First-principles data

Task: estimate the r2SCAN result for YPb2 (Cmcm).
Answer: density 9.77 g/cm³, energy above competing phases -38 meV/atom, cohesive energy 3.76 eV/atom and states at Fermi level 0.45 per eV per atom

Q: What does HSEsol give for CsNaBi2O4 (C2)?
A: The calculated least direct gap is 2.97 eV, the density is 6.47 g/cm³ and the energy above competing phases is 92 meV/atom.